First-principles data

With HSE06+D3(BJ), we obtain for C24H16S2 (P2_1) a calculated direct band gap of 2.408 eV.
Calculations on Mo3NbW2Ag2 (Pmm2) (at 3 GPa) with r²SCAN yield an average volume per atom of 16.2 Å3/atom.